First-principles data

Q: What does Boltzmann equation in the hybrid HSE06 give for VMgO₃ (Cmcm)?
A: The relative coherence contribution to the lattice thermal conductivity at 600 K (BTE, HSE06) is 8.22 % and the average fractional linewidth Γ/ω at T = 600 K from the HSE06 phonon BTE is 3.67 %.

Q: What does Boltzmann equation in the hybrid HSE06 give for AlGaMgO₄ (P4₁22)?
A: The relative coherence contribution to the lattice thermal conductivity at 600 K (BTE, HSE06) is 8.49 %, the HSE06 Boltzmann-transport lattice thermal conductivity anisotropy (highest/lowest direction) at 600 K is 1.03, the lattice contribution to the thermal conductivity at 600 K, minimized over direction (Boltzmann equation, HSE06 hybrid functional) is 15.99 W m⁻¹ K⁻¹, the average fractional linewidth Γ/ω at T = 600 K from the HSE06 phonon BTE is 1.69 % and the Tr(κ_ph)/3 at 600 K at the HSE06 level is 16.17 W m⁻¹ K⁻¹.